Calculated properties

PaTl₈Se₆ (R3̄) by r²SCAN+rVV10 shifted to the HSE06 gap -> long-wavelength refractive index 2.88, optical permittivity ε_opt 8.31, index of refraction n for 589 nm light 3.11, Δn(λ → ∞) 0.061, birefringence at 589 nm 0.018, absorption threshold for vertical transitions at α = 1 μm⁻¹ 1.60 eV
Tb2Co(SO4)2(TeO3)2 (P-1) by r²SCAN+U shifted to the HSE06 gap -> long-wavelength refractive index 1.82, optical permittivity ε_opt 3.30, index of refraction n for 589 nm light 1.84, Δn(λ → ∞) 0.083, birefringence at 589 nm 0.092, Abbe value 44
Na₂RbBS₃ (Pmmn) by r²SCAN+rVV10 shifted to the HSE06 gap -> long-wavelength refractive index 1.87, optical permittivity ε_opt 3.50, index of refraction n for 589 nm light 1.93, Δn(λ → ∞) 0.202, birefringence at 589 nm 0.237, Abbe value 21
Al₄EuS₇ (Pmn2₁) by r²SCAN shifted to the HSE06 gap -> long-wavelength refractive index 2.01, optical permittivity ε_opt 4.05, index of refraction n for 589 nm light 2.06, Δn(λ → ∞) 0.028, birefringence at 589 nm 0.032, Abbe value 31